Relaxed structures from a DFT study of Al on Hf's site next to Sn on Hf's site in HfO2 (P21/c)

They can include metastable forms, forms that only their symmetry keeps from distorting, and reference structures, such as a clean host or a free molecule. Many lattices were held, and may come from another functional. Learned potentials proposed many of the starting structures, and made any amorphous part.

A supercell with the defect (1 Al, 46 Hf, 96 O and 1 Sn atoms, net moment 1 μB), relaxed in HSE06:
144
Lattice="-4.2489 10.3633 -5.2169 4.2489 10.3633 5.2169 11.0918 -5.1816 -5.2374" pbc="T T T"
Hf 7.666 5.414 -8.966
O 6.187 6.516 -7.972
O 6.673 3.86 -7.742
O 6.642 9.023 -7.727
O 8.481 0.887 -7.059
O 8.5 6.029 -7.115
O 3.369 6.068 -7.04
O 8.489 11.232 -7.048
Hf 5.07 4.967 -6.75
Hf 5.083 10.145 -6.758
Hf 7.319 2.389 -6.32
Hf 7.325 7.548 -6.322
Hf 2.171 7.566 -6.288
O 9.053 3.488 -6.059
O 9.025 -1.685 -6.033
O 3.905 3.47 -6.025
O -1.199 8.598 -5.995
O 9.03 8.634 -6.036
O 3.88 8.676 -6.012
O 10.856 1.254 -5.38
O 0.569 6.439 -5.358
O 5.748 6.441 -5.359
O 10.867 6.4 -5.353
O 10.868 11.621 -5.35
O 10.849 -3.92 -5.346
O 5.745 1.267 -5.346
O 0.632 11.574 -5.333
O 5.744 11.611 -5.347
O 6.216 3.929 -5.119
O 6.223 9.093 -5.123
O 1.002 8.992 -4.984
O 8.059 1.723 -4.459
O 2.951 6.875 -4.454
O 8.07 6.876 -4.46
Al -0.49 7.741 -4.418
O -2.137 11.982 -4.45
O 2.929 12.053 -4.438
O 8.056 12.073 -4.433
Hf 9.755 -2.346 -4.154
Hf 9.759 13.165 -4.152
Hf 4.641 2.819 -4.132
Hf 9.775 2.812 -4.129
Hf 4.651 7.988 -4.15
Hf 9.77 7.994 -4.143
Hf -0.459 13.165 -4.14
Hf 4.631 13.154 -4.144
Hf 6.864 0.241 -3.701
Hf 12.002 0.225 -3.727
Hf 6.875 5.395 -3.703
Hf 11.994 5.387 -3.692
Hf 1.724 5.45 -3.697
Hf 1.724 10.519 -3.68
Hf 6.873 10.573 -3.702
Hf 12.009 10.603 -3.722
Hf 6.871 15.766 -3.704
O -1.574 9.289 -3.484
O 8.579 -0.866 -3.418
O 3.452 4.315 -3.411
O 8.585 4.301 -3.411
O 3.458 9.461 -3.4
O 8.588 9.478 -3.418
O 3.466 14.659 -3.418
O 8.598 14.676 -3.421
O 0.196 6.699 -2.837
O 5.304 1.342 -2.727
O 10.435 1.333 -2.747
O 5.304 6.519 -2.74
O 10.428 6.523 -2.737
O 0.162 11.718 -2.729
O 5.317 11.694 -2.735
O 10.426 11.711 -2.74
O 5.312 16.886 -2.734
O 5.777 -1.315 -2.457
O 0.662 3.883 -2.497
O 5.774 3.858 -2.503
O 10.887 3.853 -2.464
O 5.786 9.032 -2.512
O 10.902 9.039 -2.502
O 0.676 14.211 -2.502
O 5.782 14.211 -2.501
O 0.755 9.249 -2.268
O 2.498 0.862 -1.812
O 7.636 0.899 -1.843
O 2.469 6.071 -1.822
O 7.623 6.071 -1.834
O 12.741 6.063 -1.816
O 7.624 11.242 -1.826
O 2.549 11.296 -1.839
O 2.498 16.416 -1.837
Hf 4.193 -0.253 -1.486
Hf -0.899 4.995 -1.541
Hf 4.189 4.973 -1.547
Hf 9.327 4.964 -1.523
Sn -0.873 10.191 -1.508
Hf 4.214 10.152 -1.534
Hf 9.339 10.154 -1.533
Hf -0.887 15.322 -1.529
Hf 4.214 15.32 -1.543
Hf 1.324 2.377 -1.097
Hf 6.434 2.363 -1.086
Hf 11.555 2.369 -1.094
Hf 1.295 7.615 -1.112
Hf 6.441 7.561 -1.095
Hf 11.557 7.564 -1.098
Hf 1.345 12.734 -1.093
Hf 6.439 12.74 -1.091
Hf 1.331 17.91 -1.092
O 3.028 3.46 -0.802
O 8.143 3.47 -0.803
O 13.271 3.46 -0.816
O 3.058 8.65 -0.794
O 8.157 8.656 -0.803
O 3.035 13.843 -0.794
O 4.878 6.435 -0.13
O 9.995 6.441 -0.126
O 4.875 11.625 -0.118
O 0.251 3.916 0.117
O 5.335 3.911 0.104
O 10.458 3.92 0.119
O 5.364 9.108 0.109
O 10.463 9.111 0.12
O 0.236 14.283 0.118
O 5.349 14.3 0.106
O 0.235 19.474 0.109
O 0.257 9.057 0.235
O 2.079 6.891 0.787
O 7.192 6.89 0.78
O 12.305 6.905 0.781
O 2.065 12.084 0.8
O 7.188 12.077 0.79
O 2.12 17.251 0.775
Hf 3.784 7.982 1.069
Hf 8.895 7.993 1.08
Hf 3.788 13.18 1.076
Hf 6.005 5.393 1.508
Hf 6.014 10.576 1.521
O 2.598 4.275 1.813
O 2.622 9.491 1.821
O 7.718 9.476 1.822
O 2.615 14.681 1.804
O 4.435 6.504 2.482
O 4.449 11.714 2.496
O 4.925 9.027 2.721
Hf 3.354 10.14 3.686
